rhombohedral yttrium oxyfluoride (space group R-3m, No. 166), substitutional copper on the yttrium site
functional: DD-RSH-CAM
remark: this charge state isn't settled
closest copper–fluorine distance, charge state +2: 1.92 Å
Cu displacement from the ideal lattice site, charge state +2: 0.72 Å
closest copper–oxygen distance, charge state +1: 1.92 Å
Cu displacement from the ideal lattice site, charge state +1: 0.62 Å
closest copper–oxygen distance, charge state -1: 1.93 Å
Cu displacement from the ideal lattice site, charge state -1: 0.82 Å

rhombohedral aluminum fluoride, substitutional copper on the aluminum site
functional: r²SCAN
remark: this charge state isn't settled
closest copper–fluorine distance, charge state +1: 1.85 Å
Cu displacement from the ideal lattice site, charge state +1: 0.00 Å